DFT results

Formula	Space group	Method	Remark	Formation energy referenced to the P6/mmm phases of TiB2 and TiGa2 [meV/atom]
Ti2Ga3B	Imm2	r2SCAN	doubtful: the cell and its end members may not have kept one structure	300.7
Ti2GaB3	Imm2	MS0	doubtful: it includes the strain energy of another functional's geometry	331.3